Computed values

InNbCSn in P3m1, at 0.5 GPa
functional: MACE-MPA-0 (machine-learned potential)
volume per atom: 20 Å³/atom

rutile SnO2, at 6 GPa
functional: PBE
calculated density: 6.832 g/cc
average nearest-neighbor distance ⟨d_NN⟩: 2.062 Å
d_min(Sn–any atom): 2.062 Å
experiment: SnO2 (P42/mnm) at ambient pressure: density = 6.95 g/cm³ (298 K)